Computed values

CLa2O (space group #166) | DFT-r2SCAN | volume per atom: 19.3 Å³ per atom
CsN2O6Tl (space group #160) | DFT-r2SCAN | volume per atom: 18.7 Å³ per atom